First-principles data

At the DFT-r2SCAN level, Tl3Cu3Ta2S8 (C2) shows an ε_elec from r2SCAN of 6.43.